Zr3Pd2NiAl3 (P-62m)
functional: r2SCAN
mean atomic volume: 17.1 Å³ per atom

ordered ZnSi0.25Ge0.75O3 (R3)
functional: HSE06
mean atomic volume: 9.2 Å³ per atom